Calculated properties

Hf2SnS2Se4 (P3m1), at 2 GPa
functional: DFT (LDA)
remark: doubtful: the gap is so narrow that the bands may be inverted
CBM effective mass: 0.39 m0

Mn2CoGe (P4/mmm), +3% biaxial strain in the (001) plane, other dimensions held
functional: rVV10
computed band gap: 0.0 eV

trigonal ordered NaTaSe1.5S0.5 (P3m1), biaxial ε∥ = +2%, (0001) plane
functional: hybrid DFT (HSE06)
computed Eg (direct): 1.269 eV
directional harmonic mean hole mass ⟨1/mh*⟩⁻¹: 0.598 m0
E_strained − E_unstrained: 8.406 meV per atom
mean in-plane stress σ∥ (positive = tensile): 3.530 GPa

hexagonal As2Ga2Sr (P6_3/mmc)
functional: DFT (r2SCAN)
ρ_calc: 5.121 g/cc
average nearest-neighbor distance ⟨dNN⟩: 2.622 Å
cell length a: 4.049 Å
cell parameter along the c axis: 17.22 Å
average distance from the As site to its 3 nearest neighbors: 2.540 Å
measured: As2Ga2Sr (monoclinic, P2/m): density 5.175 g/cm³ (200 K, X-ray density)